Simulation summary

| crystal | space group | case | method | remark | energy relative to the Pmm2 structure [meV/atom] |
|---|---|---|---|---|---|
| TiHf | No. 123 | - | revPBE | doubtful: it includes the strain energy of another functional's geometry | 78.15 |
| lead zirconate titanate 50/50 | No. 25 | started as Pm | MACE-MPA-0 (machine-learned potential) | - | 0.00 |
| tantalum(V) oxide | No. 65 | - | optB88-vdW | - | -13.72 |
| Sr2ZrTiO6 | No. 99 | - | MACE-MPA-0 (machine-learned potential) | - | 5.75 |